Calculated properties

1. Zr5Sn3C in P63/mcm, Pb substituting for Sn, 1 in 12: DFT-HSE06 electronic density of states near the Fermi level (within about 0.4 eV) 0.445 states/eV per atom
2. Zn$_{4}$Y$_{3}$Mg in R$\bar{3}$m: HSEsol electronic density of states near the Fermi level (within about 0.4 eV) 0.485 states/eV per atom
3. FeSO4 in Pmn21, (100) surface, 5.9 Å film: DFT-PBEsol (remark: not the ground state) valence band maximum below the vacuum level 5.1 eV
4. Ge$_{2}$SnF$_{8}$ in C2/m, free-standing 2D crystal, 1-layer-thick film: DFT (LDA) valence band maximum below the vacuum level 7.3 eV
5. Na$_{2}$Ge$_{2}$BiSbTe$_{6}$ in Cm: PET-MAD-S 1.6 (machine-learned potential) compression modulus 32 GPa
6. Ru$_{2}$MoZr$_{3}$Si$_{3}$ in Cm, neutral Zr vacancy defect (Vac$_{Zr}$) (site 1 of 2), 27-atom supercell: HISS electronic density of states near the Fermi level (within about 0.4 eV) 0.275 states/eV per atom
7. RhMoP in Pnma, neutral P antisite on the Rh site (P$_{Rh}$), 24-atom supercell: DFT-r2SCAN mean outward relaxation of the nearest neighbours around the defect -0.046 angstrom, max. displacement of host atoms 0.352 angstrom
8. MgCd5S2Se4 in R3, As substituting for Se (next to 3 Cd and 1 Mg), 1 in 8: DFT (LDA) (remark: doubtful: the moment doesn't fit the electron count, so bands are partly filled on this k-mesh) calculated widest band gap in the vicinity of the Fermi level 0.365 eV, calculated HOMO-LUMO gap 0.000 eV
9. AlNiRh$_{2}$ in Fm$\bar{3}$m, Au atom occupying a Ni lattice site (Au$_{Ni}$), 1 in every 8 substituted: BEEF-vdW (remark: doubtful: it includes the strain energy of another functional's geometry) ΔE$_{sub}$ 0.8 eV
10. FeLaSi$_{3}$ in I4mm, (100)-oriented surface, film thickness 8.3 Å: DFT-PBEsol electronic density of states near the Fermi level (within about 0.2 eV) 0.628 states/eV per atom
11. Ni$_{3}$Co$_{2}$Rh$_{2}$Ir in Fmmm: MACE-MPA-0 (machine-learned potential) transverse elastic wave velocity in the polycrystal 3.212 km/s, θ$_{D}$ from elastic constants 459.9 K
12. Mo$_{2}$SSe$_{2}$Te in C2/m: rVV10 (remark: without LO-TO splitting) top zone-centre optical mode 377 1/cm
13. Ta$_{2}$ScK$_{3}$O$_{9}$ in P$\bar{3}$m1, W atom occupying a Ta lattice site (W$_{Ta}$), 25% W-doped: DFT-r2SCAN electronic density of states near the Fermi level (within about 0.4 eV) 0.474 states/eV per atom
14. PbS$_{2}$ in Pnnm: WC (remark: doubtful: it includes the strain energy of another functional's geometry) ΔH$_{f}$ -0.3 eV atom⁻¹
15. CsAsH in C2/m: r²SCAN+D3(BJ)+SOC m$_{e}$* 0.48 mₑ
16. Co$_{15}$FeNb$_{16}$Si$_{16}$ in I$\bar{4}$3m: r²SCAN+rVV10 largest single-site spin moment (m$_{max}$) 0.969 μ_B
17. Rh$_{2}$SrAs$_{2}$ in P2$_{1}$/c, (110)-oriented surface, film thickness 7.8 Å: DFT-HSE06 electronic density of states near the Fermi level (within about 0.4 eV) 0.201 states/eV per atom
18. Al$_{4}$Ga$_{2}$N$_{3}$P$_{3}$ in Cm, neutral Al vacancy defect (Vac$_{Al}$) (site 4 of 4), 48-atom supercell: r²SCAN+D4 (remark: doubtful) net spin magnetisation per cell 0.333 μ_B, largest single-site spin moment (m$_{max}$) 0.034 μ_B
19. HfNi$_{2}$Ge$_{2}$ in P4/nmm, (100)-oriented surface, film thickness 5.6 Å: DFT (LDA) electronic density of states near the Fermi level (within about 0.2 eV) 0.753 states/eV per atom
20. Al$_{2}$Ir$_{3}$Mo in P4/mmm, (110)-oriented surface, film thickness 12.2 Å: DFT-HSE06 (remark: doubtful: it includes the strain energy of another functional's geometry) E$_{surf}$ 2.8 J/m²
21. corundum-type In2O3 in R-3c, Re substituting for In, 1 in 16: DFT-r2SCAN (remark: doubtful) ΔE$_{sub}$ 2.5 eV
22. Ga$_{3}$InSb$_{4}$ in R3m, neutral In vacancy defect (Vac$_{In}$) (site 2 of 2), relative to the pure elements, supercell of 48 atoms: MACE-MPA-0 (machine-learned potential) formation enthalpy 1.1 eV
23. ZnHgS$_{2}$ in Pna2$_{1}$, (010)-oriented surface, film thickness 4.0 Å: DFT (LDA) valence band maximum below the vacuum level 6.2 eV
24. trirutile-type Li$_{2}$GeF$_{6}$, (001)-oriented surface, film thickness 8.8 Å: GW (G₀W₀@r²SCAN) (remark: doubtful) calculated minimum vertical band gap 11.54 eV
25. Sc2Cu2In in P4/mbm: AM05 electronic density of states near the Fermi level (within about 0.2 eV) 0.775 states/eV per atom
26. Sc5Si2Te2 in Cmce, (110) surface, 12.9 Å film: DFT-HSE06 electronic density of states near the Fermi level (within about 0.2 eV) 0.677 states/eV per atom
27. SnZn$_{5}$La$_{2}$ in P2$_{1}$/m, neutral interstitial La (La$_{i}$), 32-atom supercell: DFT-r2SCAN max. displacement of host atoms 0.862 angstrom
28. RhCo4Al5 in P4/mmm, (101) surface, 11.2 Å film: r²SCAN+rVV10 net spin moment 0.3 Bohr magnetons per atom
29. B$_{3}$P$_{2}$N in Cmcm: vdW-DF (remark: doubtful: it includes the strain energy of another functional's geometry) ΔH$_{f}$ -0.4 eV atom⁻¹
30. MgZnTe2 in I-42d, (110) surface, 20.0 Å film: PBEsol+D3(BJ) (remark: doubtful: it includes the strain energy of another functional's geometry) E$_{surf}$ 0.6 J/m²
31. Ag$_{2}$MgSiSSe$_{3}$ in Cm, (010)-oriented surface, film thickness 12.2 Å: SevenNet-0+D3(BJ) (machine-learned potential) E$_{surf}$ 0.6 J/m²
32. Al$_{2}$Cu$_{4}$Ag, thin film exposing the (100) face, film thickness ~8 Å, plane indexed on the ordered lattice, Ni replacing the outermost Ag atoms: DFT-r2SCAN electronic density of states near the Fermi level (within about 0.2 eV) 0.334 states/eV per atom